First-principles data

With DFT-HSE06, we obtain for a neutral H vacancy (site 1 of 2) in AgH2SO5 (P-1) (36-atom cell) (remark: doubtful: the cells may be in different spin or electronic states, so their differences needn't come from the stated change) a calculated largest energy gap near the Fermi level of 3.552 eV.